Q³ α-cristobalite SiO2(101) surface (4.9 SiOH nm⁻²), band of the Si-O stretch of OH bonded to Si (mixed with the bend of OH bonded to Si; motion of the slab's own bonds; 7 modes per cell) at the reacting site after the step O-MoOCl3* + NH3 → O-MoOCl2(NH2)* + HCl (earlier: MoOCl4 binds at O-H and loses Cl as HCl), 1.6 nm² surface cell by rev-vdW-DF2 (remark: such values missed their lab check in r2SCAN+rVV10; the product may have lower forms) -> harmonic freq. (intensity-weighted avg.) 881 cm-1
β-Si3N4(10-10) with 4.5 NH2/nm² and 4.5 NH/nm², band of the symmetric N-H stretch of hydrogen-bonded NH2 bonded to Si (one mode per cell) at the reacting site after the step N-H* + HfCl4 → N-HfCl3* + HCl, 1.3 nm² surface cell by r2SCAN+rVV10 (remark: such values missed their lab check in r2SCAN+rVV10; the product may have lower forms) -> harmonic wavenumber 3450 cm-1, harmonic frequency of the deuterated isotopologue (D replacing H) 2495 cm-1